Computed values

When a neutral Cu vacancy (next to 4 Cu, 1 Ni and 7 Pt) in Pt5NiCu6 (Immm) (36-atom cell, from the pure elements) is calculated with PET-OMat-S (machine-learned potential), the defect formation energy is 1.4 eV. When Sr5AgZn4 (No. 123) is calculated with PET-OMAD-S (machine-learned potential), the incompressibility is 29 GPa.